Q: What does PET-OMat-S (machine-learned potential) give for Mg4Pd2GaAl [P-6m2]?
A: The GH is 40.96 GPa, the VRH Young's modulus is 104.0 GPa, the elastic tensor component C11 is 145.2 GPa, the elastic tensor component C12 is 66.88 GPa, the elastic tensor component C13 is 38.40 GPa and the elastic tensor component C33 is 112.5 GPa.

Q: What does PET-OMat-S+D3(BJ) (machine-learned potential) give for LaGdH2I4 [C2/m]?
A: The GH is 17.67 GPa, the VRH Young's modulus is 43.23 GPa and the νH is 0.223.

Task: estimate the SevenNet-l3i5 (machine-learned potential) result for Al4SiO4 [Cmc2_1].
Answer: GH 19.92 GPa, VRH Young's modulus 54.63 GPa, νH 0.371, longitudinal sound velocity vl (polycrystalline) 6.479 km/s, shear sound speed (polycrystalline) 2.930 km/s and Debye temperature derived from elastic moduli 391.1 K

Q: What does PBEsol give for CaZnGe2O6 [R-3]?
A: The GH is 58.77 GPa, the VRH Young's modulus is 151.0 GPa, the elastic tensor component C11 is 285.2 GPa, the elastic tensor component C12 is 102.7 GPa and the elastic tensor component C13 is 38.08 GPa.

Q: What does SevenNet-0 (machine-learned potential) give for K2ZrF4Br2 [I4/mmm]?
A: The GH is 3.96 GPa, the VRH Young's modulus is 10.91 GPa, the νH is 0.378, the longitudinal sound velocity vl (polycrystalline) is 2.636 km/s, the shear sound speed (polycrystalline) is 1.168 km/s and the Debye temperature derived from elastic moduli is 132.9 K.

Q: What does r2SCAN give for barium indium tin oxide (BaIn2SnO6) [R-3]?
A: The GH is 43.08 GPa, the VRH Young's modulus is 111.8 GPa, the elastic tensor component C11 is 217.6 GPa, the elastic tensor component C12 is 80.57 GPa and the elastic tensor component C13 is 37.45 GPa.

Task: estimate the PET-OMat-S (machine-learned potential) result for CoNi5 [Cmmm].
Answer: GH 97.12 GPa, VRH Young's modulus 250.2 GPa, νH 0.288, longitudinal sound velocity vl (polycrystalline) 6.004 km/s, shear sound speed (polycrystalline) 3.276 km/s and Debye temperature derived from elastic moduli 492.5 K

Q: What does LDA give for SnNBr [R-3m] (remark: doubtful: the cell is unstable against strain in DFT)?
A: The GH is 11.15 GPa, the VRH Young's modulus is 31.41 GPa, the elastic tensor component C11 is 121.0 GPa, the elastic tensor component C12 is 79.01 GPa, the elastic tensor component C13 is 25.64 GPa and the elastic tensor component C33 is 66.35 GPa.